DFT results

[hybrid DFT (HSE06)] monoclinic ZrO2 (P21/c), Sc on Zr's site next to Y on Zr's site, charge -1, spin 1/2, about C1 symmetry, nucleus: Zr with 7 O at 2.06 to 2.29 Å, 4.88 Å from the atom with the most spin (remark: this charge is never the stable one): ⁹¹Zr nuclear quadrupole coupling constant (NQCC) = -23.2 MHz, quadrupolar asymmetry parameter ηQ = 0.30, net spin within the atom's Voronoi cell = 0.000 electrons
[DFT (r2SCAN)] interstitial C near the interface of amorphous HfO2 on amorphous InGaZn4O7, 4.5 Å into the amorphous InGaZn4O7 from interface 2, bonded to 3 O at charge +4, bonded to 1 Ga + 2 O at charge +2 (remark: one site in one model; one charge is only metastable; the glass itself may hold the carrier; includes a wider rearrangement of the stack; the defect moves or rebonds away from this site; not converged with the cell's size; the same calculation in HSE06 missed its lab check): (+4/+3) charge transition level above the VBM of amorphous InGaZn₄O₇ = 1.64 eV
[r2SCAN+rVV10] hydroxylated monoclinic HfO₂(1̄11), with 2.3 terminal OH and 2.3 bridging OH per nm², reaction O-H* + InCp → O-In* + CpH (first ligand exchange), 1.31 nm² cell (remark: this method missed its lab check on barriers; other bonds change too): ΔE‡ relative to the adsorbed reactants = 0.77 eV, transition-state energy relative to the separated reactants = -0.11 eV, reverse barrier from the adsorbed products = 0.50 eV, overall barrier height including desorption, max(Ej − Ei) over all states i and later states j = 0.85 eV
[optB88-vdW//rev-vdW-DF2] reaction MoCp(CO)2(NO)(g) + 4 O2(g) → Mo(s) + 4 CO2(g) + 3 CO(g) + 5/2 H2(g) + 1/2 N2(g) (remark: this method missed its lab check, putting depositions too far uphill): E_elec(products) − E_elec(reactants) = -14.34 eV, free energy of reaction, ΔGr, at 200 °C and a partial pressure of 1 bar for each gas = -17.97 eV, free energy of reaction, ΔGr, at 300 °C and a partial pressure of 1 bar for each gas = -18.62 eV, free energy of reaction, ΔGr, at 400 °C and a partial pressure of 1 bar for each gas = -19.27 eV
[r2SCAN+rVV10] 8-cation-layer CeO₂(110) slab (fluorite, Fm-3m) in vacuum, with 2 HCl taken up on each face per 42 Å² cell (remark: not checked against measurements; sensitive to the arrangement of H): magnitude of the vacuum potential step across the slab = 0.20 eV, IE shift vs. bare film (from bulk Ev, avg. of both faces) = 2.20 eV
[r2SCAN+rVV10] bilayer of GaSe-type In2SeTe (Se-In-In-Te from the bottom) on GaSe-type In2SeTe (Te-In-In-Se from the bottom) with its upper layer shifted 1/6 of the cell's long diagonal from AbbA AccA stacking, sites lettered from the bottom, anions in capitals, AbbA BaaB is at 1/3 (remark: not checked against measurements): stacking energy relative to AbbA BaaB = 66.54 meV per unit cell, interlayer distance between facing atomic planes = 3.555 Å
[DFT (r2SCAN)] in-plane Co diffusion at the Rh(111)/TiN(111) coincidence interface (Ti-terminated TiN), matched at 16:13 surface cells, rotated by 13.9°, TiN strained by -0.4% and -0.4% (remark: this method missed its lab check; an idealized interface): ΔE_seg (reference: most stable solute site in bulk Rh, negative = segregation favored) = -0.02 eV
[r2SCAN+rVV10] rock-salt lead selenide (Fm3̄m), lanthanum substitutional on lead (La_Pb): Bader charge of the La atom in charge state +1 = 1.83 e